Calculations on a silver-for-aluminum substitution (Ag_Al) (next to 10 Al and 2 Mo) in Al5Mo in #15 (1 out of 30) with r2SCAN+D3(BJ)-ATM yield a density of states within about 0.4 eV of the Fermi level of 0.191 states/eV per atom.
With mBEEF, we obtain for Cl substituting for O (6-fold site) in Ba3SrNb2O9 in P-3m1 (1 in 18) (remark: doubtful: the moment doesn't fit the electron count, so bands are partly filled on this k-mesh) a net spin moment of the cell of 0.859 μB and a largest spin moment on one atom of 0.219 μB.
With N12, we obtain for the (110) surface of RuNi3Al4 in P4/mmm (10.4 Å film) a work function of 4.58 eV.
With PET-OMAD-S (machine-learned potential), we obtain for AuPdTi in #107 (remark: without LO-TO splitting) a highest zone-center phonon frequency of 216 cm⁻¹.
With rev-vdW-DF2, we obtain for Al12Mn in #204 a density of states within about 0.4 eV of the Fermi level of 0.305 states/eV per atom.
With LAK, we obtain for AlHf5 in #189 a computed band gap of 0.00 eV.
With PET-OMAD-S (machine-learned potential), we obtain for InCuAuHf in #216 a formation energy of -0.29 eV per atom.
With HSE06 hybrid DFT, we obtain for the (11-20) surface plane of ZnCdMg2Te4 in #160 (film thickness 11.2 Å) an ionization potential of 5.99 eV.
With r2SCAN meta-GGA, we obtain for a neutral lithium-on-tantalum antisite (Li_Ta) in Ta3Ba4LiO12 in #229 (supercell of 40 atoms) a mean outward shift of the defect site's first shell of neighbours of 0.106 Å and a largest shift of a host atom of 0.140 Å.
With MS-PBEl, we obtain for SmVO3 in Pnma (remark: doubtful) a density of states within about 0.4 eV of the Fermi level of 0.918 states/eV per atom, a spin polarisation near the Fermi level of 38.57 % and a largest spin moment on one atom of 5.256 μB.
Calculations on the (101) surface of Mg4NbRh5 in P4/mmm (12.2 Å film) with DFT (PBEsol) yield a surface energy of 2.12 J/m².
Calculations on the (100) surface plane of SnInSr2 in #11 (film thickness 6.2 Å) with DFT (PBEsol) yield a surface energy of 0.68 J/m².
Calculations on the (11-20) surface of ZrHgS2 in R-3m (3.6 Å film) with DFT (PBEsol) yield a surface energy of 0.53 J/m².
With PET-OMat-S (machine-learned potential), we obtain for the (110) surface plane of Ga4Ba3Si2 in #12 (film thickness 4.0 Å) a surface energy of 0.62 J/m².
Calculations on a gallium-for-vanadium substitution (Ga_V) in V2UO6 in #162 (1 out of 6) with LDA+U (remark: doubtful) yield a density of states within about 0.4 eV of the Fermi level of 0.441 states/eV per atom and a spin polarisation near the Fermi level of 85.55 %.
Calculations on a neutral Ta interstitial in NaBa2Ta3O9 in P-3m1 (30-atom cell) with rev-vdW-DF2 yield a density of states within about 0.4 eV of the Fermi level of 0.233 states/eV per atom.
Calculations on a neutral O vacancy (site 3 of 3) in Gd2Ge2O7 in C2/m (33-atom cell) with DFT (PBEsol) yield a largest shift of a host atom of 0.875 Å.
With HSE06 hybrid DFT, we obtain for Li substituting for W (12-fold site) in W in Pm-3n (1 in 32) a density of states within about 0.4 eV of the Fermi level of 0.323 states/eV per atom.
With HISS+SOC, we obtain for an isolated sheet of ScSe2 in #2 (2-layer-thick film) a computed band gap of 2.65 eV.
Calculations on Co substituting for Ni (site 3 of 3) in La2Ni3P4 in P-4m2 (1 in 12) with DFT-LDA (remark: doubtful: it includes the strain energy of another functional's geometry) yield a substitution energy of 0.25 eV.
Calculations on the (001) surface plane of Sn2Si5 in #12 (9.2-Å-thick slab passivated with hydrogen) with DFT-LDA yield a computed band gap of 0.52 eV.
With DFT (PBEsol), we obtain for GaInAs2 in #166 a density of states within about 0.4 eV of the Fermi level of 0.505 states/eV per atom.
With HISS, we obtain for the (100) surface plane of SnS in #87 (film thickness 5.5 Å) a computed smallest direct gap of 2.277 eV. In the lab, bulk SnS (orthorhombic, Pnma) shows a smallest direct gap of 1.3 eV (bulk).
With r2SCAN meta-GGA, we obtain for a neutral carbon self-interstitial (C_i) in KBC4N4 in #88 (40-atom supercell, referenced to the pure elements) a formation energy of 2.46 eV.
Calculations on Mn3LaGe2 in #194 with DFT (PBEsol) yield a formation energy of -0.34 eV per atom.
Calculations on Zr6ON in #149 with MACE-MPA-0 (machine-learned potential) yield a shear modulus (Hill average) of 53.67 GPa, a Young's modulus (Hill average) of 141.6 GPa, a highest zone-centre vibration of the computed cell of 445.2 cm⁻¹, an energy of mixing from Zr3O and Zr3N in the P-31c structure of -1.379 meV/atom, a Poisson's ratio (Hill average) of 0.319 and a longitudinal speed of sound in a polycrystal of 5.542 km/s.
Calculations on Sr2Pt3Sn in R-3m with r2SCAN meta-GGA yield a density of states within about 0.4 eV of the Fermi level of 0.429 states/eV per atom.
Calculations on the (100) surface plane of TaHf2Si2 in #127 (film thickness 10.2 Å) with HSE06 hybrid DFT yield a work function of 3.95 eV.
Calculations on the (11-20) surface plane of SnInSc4C2 in #187 (film thickness 6.6 Å) with HSE06 hybrid DFT (remark: doubtful) yield a density of states within about 0.2 eV of the Fermi level of 0.184 states/eV per atom.
Calculations on In2Ni3Co3 in #69 with DFT (PBEsol) yield a net magnetic moment of 0.61 μB per atom.
With r2SCAN+rVV10, we obtain for an iron-for-molybdenum substitution (Fe_Mo) (next to 6 S) in Mo3WS6Te2 in #187 (1 out of 9) (remark: doubtful: the moment doesn't fit the electron count, so bands are partly filled on this k-mesh) a net spin moment of the cell of 2.355 μB and a largest spin moment on one atom of 3.362 μB.
Calculations on the (110) surface plane of PdSrTe in #109 (film thickness 9.4 Å) with r2SCAN+rVV10 yield an electron affinity of 3.09 eV.